First-principles data

Formula, Space group, System, Method, Static refractive index in the independent-particle approximation, Long-wavelength birefringence in the independent-particle approximation
ZnHgSi2As4, "I-4, No. 82", "gap: own, wavelength: 1064, thickness: 500", "r2SCAN with independent particles and HSEsol's gap, at long wavelengths", 3.43, 0.022
SrSb2Te6Se4, "C2221, No. 20", "gap: HSE06, wavelength: 589, thickness: 50", "r2SCAN with independent particles and HSE06's gap, at long wavelengths", 4.09, 0.283